Calculated properties

compound; space group; system; functional; remark; Ge 2p binding-energy shift from the defect-free crystal in the initial-state approximation (average of 3 atoms 2.6 Å from the defect center) [eV]; initial-state Ge 2p core-level binding energy shift relative to the pristine crystal for an atom 2.9 Å from the defect center [eV]; Ge 2p binding-energy shift from the defect-free crystal in the initial-state approximation (average of 2 atoms 3.0 Å from the defect center) [eV]; Ge 2p binding-energy shift from the defect-free crystal in the initial-state approximation (average of 2 atoms 3.9 Å from the defect center) [eV]; initial-state Ge 2p core-level binding energy shift relative to the pristine crystal, averaged over 2 atoms at 4.0 Å from the defect center (lower value of 2 inequivalent site types at that distance) [eV]; germanium 2p initial-state chemical shift in binding energy, referenced to the perfect lattice and averaged over the 2 atoms in the higher-valued of 2 distinct sets lying 4.0 Å from the centre of the defect [eV]
diamond-cubic Ge; Fd3̄m; nitrogen–vacancy pair (V_Ge–N_Ge), experimental lattice constants, q = -1; r²SCAN; "such values missed their lab check; the ground state's spin is unsure; one k-point can split like atoms by about 0.3 eV"; 0.30; -0.85; 0.03; -0.09; -0.09; 0.00